At the DFT-LDA level, Rb3SF (space group Pm-3m) shows a V/N of 26.8 A^3/atom.
According to PET-MAD-S 1.6 (machine-learned potential), In2ZnSiO4 (space group C2/m) (+3% biaxial strain in the (001) plane) has a V/N of 12.6 A^3/atom.
At the r2SCAN meta-GGA level, tetragonal Cd₄SSe₂Te (space group P4/mmm, No. 123) shows a density of states within about 0.2 eV of the Fermi energy of 0.094 states/eV per atom.
According to MS1, trigonal Mg₅BeS₃Se₃ (space group P3m1, No. 156) has a calculated minimum direct energy gap of 3.721 eV.
At the PET-MAD-S 1.6+D3(BJ) (machine-learned potential) level, tetragonal MgCdHg₂Te₄ (space group I4̄2m, No. 121) shows a V/N of 34.3 A^3/atom.
At the HSE06 hybrid DFT level, monoclinic CoCuAuAgSn₄ (space group Cm, No. 8) shows a density of states within about 0.2 eV of the Fermi energy of 0.269 states/eV per atom, a spin polarisation near the Fermi level of -4.52 % and a maximum site-projected spin moment of 1.422 μ_B.
According to DFT (PBEsol), trigonal Cs₂PuCl₆ (space group P3̄m1, No. 164) has a lowest zone-centre optic mode frequency (negative when imaginary) of 38.39 cm^-1.
At the r2SCAN meta-GGA level, Sr4Ga3Ge (space group Pmm2) shows a V/N of 30.6 A^3/atom.
At the PET-OMAD-S (machine-learned potential) level, cubic HfTa (space group Pm3̄m, No. 221) ((001) biaxial strain, ε = -0.75%) shows a lowest zone-centre optic mode frequency (negative when imaginary) of 139.6 cm^-1.
According to DFT (PBEsol), Al2B3As3Sb2 (space group Imm2) (+2% uniaxial strain along [010]) has a density of states within about 0.2 eV of the Fermi energy of 0.222 states/eV per atom, an E_strain of 2.202 meV per atom and a uniaxial tensile stress (negative in compression) of 1.740 GPa.
According to optB88-vdW, tetragonal TiNi₂Pt (space group P4/mmm, No. 123) ((001) biaxial strain, ε = +3%) has a ⟨vF⟩ of 1.634 10⁵ m/s.
According to OFR2, monoclinic Li₃MgRu₄Zn₄ (space group Cm, No. 8) (remark: doubtful: it includes the strain energy of another functional's geometry) has a formation energy per atom of 0.05 eV per atom.
At the DFT (PBEsol) level, monoclinic SrCuMnGe₂ (space group C2, No. 5) (remark: not the ground state) shows a V/N of 18.2 A^3/atom.
According to MACE-MPA-0+D3(BJ) (machine-learned potential), In2AsPO6 (space group R3m) has a G_Hill of 10.74 GPa, a Hill Young's modulus EH of 30.83 GPa, an elastic stiffness coefficient c11 of 145.3 GPa, an elastic stiffness coefficient c12 of 103.8 GPa, an elastic stiffness coefficient c13 of 46.08 GPa and an elastic stiffness coefficient c33 of 85.94 GPa.
According to r2SCAN meta-GGA, rhombohedral MgPb₃S₃Se (space group R3m, No. 160) ((0001) biaxial strain, ε = +4.5%) has a relative change in the (0001) interplanar spacing of -4.237 %.
According to HSE06 hybrid DFT, tetragonal Sc₄HfNi₅ (space group P4/mmm, No. 123) (remark: doubtful: it includes the strain energy of another functional's geometry) has a formation energy per atom of -0.50 eV per atom.